Within ωB97M-V/C-PCM//B3LYP-D4, the aqueous cleavage of the Si-N bond of SiH(NH2)2-NHSiH3 (a cluster model of hydrogen-rich nitride or polysilazane) by water (helped by H3PO4) (3 further explicit waters, etchant at 1 mol/L, associative path) (remark: this method missed its lab check; no saddle was found, so a constrained structure stands in for it) is found to have a Gibbs energy of the eighth transition state relative to the separated reactants (Si-N breaks, 25 °C) of -19.7 kJ/mol.

The ligand transfer F* + Al(CH3)3 → CH3* + AlF(CH3)2, which hands CH3 to a top Ca atom (originally bonded to 7 F) on (111) CaF2 (in-plane supercell area: 1.52 nm2) was studied in RPBE//r2SCAN+rVV10 (remark: not checked against measurements), where its ΔE_ads before reaction (negative if bound) equals -0.29 eV.

polar orthorhombic (Pca21) Hf0.5Zr0.5O2 with Ge on 6.25% of the cation sites (polar-phase (111) in-plane lattice, ε_∥ = -1%, this phase in its lowest-energy epitaxial orientation, single quasirandom Hf15Zr15Ge2O64 supercell) was studied in PBEsol (remark: not checked against measurements), where its energy relative to the polar orthorhombic Pca2_1 film equals 0.0 meV per formula unit.

an unsupported 6-cation-layer Hf0.5Zr0.5O2 (110) slab cleaved from the tetragonal P42/nmc phase (hkl for a 3.6 × 3.6 × 5.2 Å cell, Hf/Zr planes alternating, 2 × (O → NH) per face per 26 Å²) was studied in HSE06 on r2SCAN+rVV10 geometries (remark: not checked against measurements; it may have no barrier to the lower form; sensitive to the arrangement of H; only metastable), where its absolute electrostatic potential energy difference between the vacuum regions on either side of the slab equals 0.00 eV and its change in ionization potential relative to the bare film (from the bulk VBM, averaged over both surfaces) equals -2.20 eV.